First-principles data

* AlZnPS [Pmn2₁]: r2SCAN theoretical band-gap energy 2.5 eV